We ran LAK on PdSb3Zr2 (P-4m2) (crystal structure from r2SCAN) and found that its G/A (ballistic) across (001) is 0.149 ×10¹⁵ S/m², its G/A (ballistic) across (100) is 0.475 ×10¹⁵ S/m², its G/A (ballistic) across (110) is 0.411 ×10¹⁵ S/m², its G/A (ballistic) across (101) is 0.437 ×10¹⁵ S/m² and its G/A (ballistic) across (111) is 0.396 ×10¹⁵ S/m². When CHf2Pb (P63/mmc) is calculated with HSE06 (remark: not checked against measurements), the G/A (ballistic) across (0001) is 0.262 ×10¹⁵ S/m², the G/A (ballistic) across (10-10) is 0.664 ×10¹⁵ S/m², the G/A (ballistic) across (11-20) is 0.668 ×10¹⁵ S/m², the G/A (ballistic) across (10-11) is 0.657 ×10¹⁵ S/m² and the average Sharvin conductance per unit area over all plane orientations is 0.566 ×10¹⁵ S/m². We ran PBEsol on LaMg2Ni (Cmcm) (r2SCAN-relaxed structure, a < c < b) and found that its G/A (ballistic) across (001) is 0.377 ×10¹⁵ S/m², its G/A (ballistic) across (100) is 0.504 ×10¹⁵ S/m², its G/A (ballistic) across (010) is 0.265 ×10¹⁵ S/m², its G/A (ballistic) across (110) is 0.477 ×10¹⁵ S/m², its G/A (ballistic) across (101) is 0.483 ×10¹⁵ S/m² and its G/A (ballistic) across (011) is 0.345 ×10¹⁵ S/m². When Cu2LiP2Y (P-3m1) (crystal structure from r2SCAN) is calculated with HSE06 (remark: its Fermi surface is small, so slight doping could change this greatly), the G/A (ballistic) across (0001) is 0.0501 ×10¹⁵ S/m², the G/A (ballistic) across (10-10) is 0.0487 ×10¹⁵ S/m², the G/A (ballistic) across (11-20) is 0.0482 ×10¹⁵ S/m² and the G/A (ballistic) across (10-11) is 0.0483 ×10¹⁵ S/m². When Bi3Sr2 (Pnna) (crystal structure from r²SCAN, lattice constants ordered c < b < a) is calculated with HSE06 (remark: without dispersion, so weakly bound layers or chains may lie too far apart), the G/A (ballistic) across (001) is 0.223 ×10¹⁵ S/m², the G/A (ballistic) across (100) is 0.0754 ×10¹⁵ S/m², the G/A (ballistic) across (010) is 0.232 ×10¹⁵ S/m², the G/A (ballistic) across (110) is 0.215 ×10¹⁵ S/m², the G/A (ballistic) across (101) is 0.207 ×10¹⁵ S/m² and the G/A (ballistic) across (011) is 0.195 ×10¹⁵ S/m². When O2Os (Pa-3) (crystal structure from r2SCAN) is calculated with HSE06, the G/A (ballistic) across (001) is 0.454 ×10¹⁵ S/m², the G/A (ballistic) across (110) is 0.455 ×10¹⁵ S/m² and the G/A (ballistic) across (111) is 0.454 ×10¹⁵ S/m². When Cu2O5Sr2 (Pbam) (structure optimized with r2SCAN, axes chosen so that b > a > c) is calculated with r²SCAN (remark: it has a gap, or nearly one, in some functional, so may be no metal), the G/A (ballistic) across (001) is 0.199 ×10¹⁵ S/m², the G/A (ballistic) across (100) is 0.101 ×10¹⁵ S/m², the G/A (ballistic) across (010) is 0.0773 ×10¹⁵ S/m², the G/A (ballistic) across (110) is 0.101 ×10¹⁵ S/m², the G/A (ballistic) across (101) is 0.179 ×10¹⁵ S/m² and the G/A (ballistic) across (011) is 0.190 ×10¹⁵ S/m². When CdLi2Pb (Fm-3m) (crystal structure from r2SCAN) is calculated with r²SCAN, the G/A (ballistic) across (001) is 0.599 ×10¹⁵ S/m², the G/A (ballistic) across (110) is 0.658 ×10¹⁵ S/m² and the G/A (ballistic) across (111) is 0.667 ×10¹⁵ S/m². We ran r²SCAN on I (Immm) (r2SCAN structure, axes a < b < c) (remark: without dispersion, so weakly bound layers or chains may lie too far apart; the lattice has imaginary phonons at 295 K in one or more functionals) and found that its G/A (ballistic) across (001) is 0.0268 ×10¹⁵ S/m², its G/A (ballistic) across (100) is 0.722 ×10¹⁵ S/m², its G/A (ballistic) across (010) is 0.311 ×10¹⁵ S/m², its G/A (ballistic) across (110) is 0.635 ×10¹⁵ S/m², its G/A (ballistic) across (101) is 0.674 ×10¹⁵ S/m² and its G/A (ballistic) across (011) is 0.279 ×10¹⁵ S/m². We ran TASK on hcp Mg (remark: not checked against measurements) and found that its G/A (ballistic) across (0001) is 0.511 ×10¹⁵ S/m², its G/A (ballistic) across (10-10) is 0.457 ×10¹⁵ S/m², its G/A (ballistic) across (11-20) is 0.470 ×10¹⁵ S/m², its G/A (ballistic) across (10-11) is 0.488 ×10¹⁵ S/m² and its average Sharvin conductance per unit area over all plane orientations is 0.499 ×10¹⁵ S/m². We ran r2SCAN+SOC on half-Heusler AuPbY (crystal structure from r2SCAN) (remark: its Fermi surface is small, so slight doping could change this greatly; it has a gap, or nearly one, in some functional, so may be no metal) and found that its G/A (ballistic) across (001) is 0.0209 ×10¹⁵ S/m², its G/A (ballistic) across (110) is 0.0233 ×10¹⁵ S/m² and its G/A (ballistic) across (111) is 0.0247 ×10¹⁵ S/m². We ran HSE06 on LaFe4P12 (Im-3) (r2SCAN structure) and found that its G/A (ballistic) across (001) is 0.160 ×10¹⁵ S/m², its G/A (ballistic) across (110) is 0.170 ×10¹⁵ S/m² and its G/A (ballistic) across (111) is 0.178 ×10¹⁵ S/m².